First-principles data

crystal  space group  system  theory  remark  result
baddeleyite-type hafnium oxide  -  point defect Sc_Hf  HSE06  less sure for a partly filled d or f shell; the host's gap may be too narrow; not checked against measurements  ε(1−/1+) − E_v 0.90 eV; E_c − ε(1−/1+) 4.78 eV
Ga on S's site in free-standing monolayer 2H-MoS2  -  -  rev-vdW-DF2  -  stable defect charge q (E_F = midgap) 0.00 e
Mg3La  Fm-3m  DFT-r2SCAN optimised crystal structure  r²SCAN + Boltzmann transport with a constant mean free path  not checked against measurements  three-axis-averaged transverse orbital Δρ/ρ(0) at Bℓ = 100 T nm (ℓ the mean free path) 0.45 %; three-axis-averaged transverse orbital Δρ/ρ(0) at Bℓ = 1000 T nm (ℓ the mean free path) 22 %; orbital magnetoresistance with field parallel to current (average of three axes, B times mean free path = 100 T nm) 0.50 %; orbital magnetoresistance with field parallel to current (average of three axes, B times mean free path = 1000 T nm) 24 %
YH2(NH2) → YH(NH2) + H (gas phase)  -  -  B2GP-PLYP-D3(BJ)//ωB97X-D3(BJ)  not checked against measurements  BDE(0 K) 2.96 eV